{"formula": "MgIr2Ge", "sg": "Fm-3m", "xc": "PET-OMat-S (machine-learned potential)", "remark": "without LO-TO splitting", "highest zone-center phonon [cm⁻¹]": 333}
{"formula": "SnZrNb2S8", "sg": "P3m1, trigonal", "xc": "PBE+D3(BJ)", "remark": "without LO-TO splitting", "highest zone-center phonon [cm⁻¹]": 380}